Computed values

When V_O close to the interface in SiO₂/Si(001) model 3 (0.9 Å into the Si from interface 1, total charge 0, reaction: among the atoms of Si-Si + NH3, a step that breaks N-H and forms Si-H) is calculated with HISS (remark: one path at one site in one model; not checked against measurements), the relative energy of the initial state (zero: separated neutral site and NH₃ gas molecule) is -0.17 eV and the FS energy referenced to the separated reactants, neutral site and gas-phase NH₃ is -0.70 eV.